DFT results

According to DFT (r2SCAN), SrCdAlF7 (space group P4mm) has a calculated E_g of 3.89 eV.
According to DFT (r2SCAN), LiCaP (space group P-62m) has a calculated E_g of 1.78 eV.
At the r2SCANh level, CaCu2O3 (space group C2/c) shows a calculated E_g of 2.29 eV.
At the DFT (r2SCAN) level, TiGeRuO6 (space group P2_1) shows a calculated E_g of 0.81 eV.
At the DFT (r2SCAN) level, Cu3TeS (space group Im-3) shows a calculated E_g of 0.00 eV.
According to DFT (r2SCAN), BiScO4 (space group P2/c) has a calculated E_g of 1.53 eV.
According to DFT (r2SCAN), SrCu4O3 (space group I-4) has a calculated E_g of 1.10 eV.
According to DFT (r2SCAN), ErMo3 (space group R-3m) (remark: 4f levels left out) has a calculated E_g of 0.00 eV.
At the r2SCANh level, AgBS2 (space group I-42d) shows a calculated E_g of 2.98 eV.
At the B3LYP level, MgTa2N4 (space group I-42d) shows a calculated E_g of 2.19 eV.
According to DD-RSH-CAM, phosphorus(V) oxide (P4O10) (space group I-43m) has a calculated E_g of 11.83 eV. As measured, P4O10 (amorphous) has an optical gap of 8.6 eV (UV absorption edge).
At the r2SCAN+rVV10 level, Co2PdBi (space group P3) shows a calculated E_g of 0.00 eV.
At the hybrid DFT (HSE06) level, Pb2RuO4 (space group P42/mbc) shows a calculated E_g of 1.76 eV.
At the hybrid DFT (HSE06) level, Ca2SnTcO6 (space group P2_1/c) shows a calculated E_g of 2.73 eV.
According to hybrid DFT (HSE06), Ti2TcO6 (space group Pnnm) has a calculated E_g of 2.39 eV.
According to hybrid DFT (HSE06), CdAuS2 (space group C2/m) has a calculated E_g of 0.98 eV.